DFT results

- orthorhombic SrRu2Si2 [Fddd]: r2SCAN meta-GGA interband ε2 (3 eV) 12, interband ε2 (5 eV) 5.8
- tetragonal Co3Pt [I4/mmm]: r2SCAN meta-GGA site moments (Pt) 0.35 μB
- RbSrCrF6 [Imma]: r²SCAN+U shifted to the HSE06 gap onset of direct absorption at 1 per μm 5.32 eV, calculated onset above band gap 0.50 eV, onset of direct absorption at 10 per μm 8.54 eV, direct absorption at 589 nm 0.00 per μm, efficiency of an ideal solar cell 0.5 μm thick by direct absorption 0.0 %
- orthorhombic YSn2Te4 [Cmcm]: r²SCAN+rVV10 mean Bader basin volume (Y) 17.6 Å³, mean Bader basin volume (Sn) 23.6 Å³, mean Bader basin volume (Te) 39.7 Å³
- monoclinic LiUF4 [C2/c]: r²SCAN+U nearest neighbours (Li–F) 1.89 Å, nearest neighbours (U–F) 2.40 Å
- tetragonal Sr3LaCd4 [P4/mmm]: r2SCAN meta-GGA site moments (La) 0.15 μB
- orthorhombic CrP [Pnma]: r2SCAN meta-GGA elastic constant (C11) 170 GPa, elastic constant (C12) 16.1 GPa, elastic constant (C13) 50.4 GPa, elastic constant (C22) 173 GPa, elastic constant (C23) 50.5 GPa, elastic constant (C33) 216 GPa
- orthorhombic PbGdAuTe3 [Cmcm]: r²SCAN+rVV10 calculated band gap 0.2 eV
- hexagonal Ta2InC [P6_3/mmc]: r2SCAN meta-GGA reflectance (450 nm) 46 %, reflectance (550 nm) 45 %, reflectance (633 nm) 44 %, reflectance (650 nm) 45 %
- tetragonal Sr2Au3GaAl4 [P-4m2]: r2SCAN meta-GGA states at Fermi level with spin-orbit coupling 0.43 per eV per atom
- tetragonal Sc4Pt5Al [P4/mmm]: r2SCAN meta-GGA unscreened plasma energy of free electrons 5.87 eV, least unscreened plasma energy over polarisations 3.43 eV, lowest plasmon 12.09 eV, plasmonic quality −ε1/ε2 at 633 nm 0.58, sunlight absorbed by an opaque piece 35 %, daylight through a 10 nm film 44 %
- Ti4Cu2O [Fd-3m]: r2SCAN meta-GGA bulk modulus 166 GPa
- monoclinic Zr2Ti2Co2In5 [P2/m]: r2SCAN meta-GGA mean Bader basin volume (Zr) 15.2 Å³, mean Bader basin volume (Ti) 12.2 Å³, mean Bader basin volume (Co) 16.9 Å³, mean Bader basin volume (In) 24.3 Å³
- orthorhombic Sc6PdIn5 [Cmmm]: r2SCAN meta-GGA shear modulus 31.9 GPa, Young's modulus 84.3 GPa, Poisson ratio 0.32, density 6.12 g/cm³, hydrostatic bulk modulus 76.8 GPa, universal anisotropy index 2.4
- orthorhombic KNa2AlP2 [Ibam]: r²SCAN+rVV10 mean Bader charge (K) 0.75 e, mean Bader charge (Na) 0.82 e, mean Bader charge (Al) 2.10 e, mean Bader charge (P) -2.24 e
- SrNi4In2 [I4/mcm]: r2SCAN meta-GGA energy of formation -0.2 eV per atom
- trigonal Nb3Se2S4 [P3m1]: r²SCAN+rVV10 volume 21 Å³ per atom
- triclinic C12H24MnN10O10 [P-1]: r²SCAN+rVV10 gap slope with pressure -207 meV/GPa, calculated gap slope with log volume 3.33 eV, calculated least direct gap slope with log volume 3.30 eV, log moment slope with log volume 0.00, hydrostatic bulk modulus 16.1 GPa
- monoclinic SrSeS2 [C2/c]: r²SCAN+rVV10 shifted to the HSE06 gap refractive index at 589 nm (at 41° from c) 2.06, refractive index at 589 nm (at 11° from a) 2.94, refractive index at 589 nm (along b) 2.99
- triclinic AgPd2AuF8 [P-1]: r²SCAN+rVV10 sizes of spin moments (with spin-orbit coupling, Ag) 0.38 μB, sizes of spin moments (with spin-orbit coupling, Au) 0.48 μB
- Tl2SrTe2 [R-3m]: r²SCAN+rVV10 electron mass (in the ab plane) 0.31 m_e, electron mass (along c) 0.44 m_e
- monoclinic BaMn3O6 [C2/m]: r²SCAN+U states at the Fermi level per eV per atom of its element (Ba 5d) 0.004, states at the Fermi level per eV per atom of its element (Mn 3d) 0.20, states at the Fermi level per eV per atom of its element (O 2p) 0.10
- hexagonal WMoTeSe3 [P-6m2]: r²SCAN+rVV10 field gradient Vzz (W) -19.0 ×10²¹ V/m², field gradient's asymmetry (W) 0.00, field gradient Vzz (Te) -19.4 ×10²¹ V/m², field gradient's asymmetry (Te) 0.00
- triclinic Bi2NiOsO8 [P-1]: r²SCAN+U sizes of spin moments (with spin-orbit coupling, Ni) 1.58 μB
- monoclinic NdAl3(BO3)4 [C2/c]: HSE06 hybrid DFT (remark: 4f levels left out) calculated least direct gap 6.90 eV
- CuMg2(PO4)2 [P-1]: r²SCAN+U other spins edge below the valence band top 0.12 eV, other spins edge above the conduction band bottom 2.94 eV
- monoclinic FrRhH4 [C2/c]: r2SCAN meta-GGA calculated band gap 1.2 eV
- Ba2In2O5 [Ima2]: r2SCAN meta-GGA electron density of states mass 0.28 m_e, effective density of conduction states at 300 K 3.8e+18 per cm³, distance to the next conduction band 2.38 eV, hole mass 0.75 m_e, hole density of states mass 1.9 m_e, effective density of valence states at 300 K 6.3e+19 per cm³
- monoclinic Mo2FeNi6 [C2/m]: r2SCAN meta-GGA plasma frequency 2.24 eV, rms Fermi velocity 1.43 ×10⁵ m/s, resistivity times mean free path 15.5 ×10⁻¹⁶ Ω m², lowest plasma frequency 1.90 eV, highest plasma frequency 2.55 eV, resistivity times mean free path along best axis 12.0 ×10⁻¹⁶ Ω m²
- monoclinic MgSc2HfN4 [P2/m]: r2SCAN meta-GGA elastic constant (C44) 159 GPa, elastic constant (C55) 156 GPa, elastic constant (C66) 161 GPa, elastic constant (C15) 8.9 GPa, elastic constant (C25) -20.6 GPa, elastic constant (C35) -13.3 GPa
- CaLa5In3 [P-62m]: r2SCAN meta-GGA net moment 0.2 μB per atom
- tetragonal Ca2Rh4InGa3 [P-4m2]: r2SCAN meta-GGA calculated band gap 0.0 eV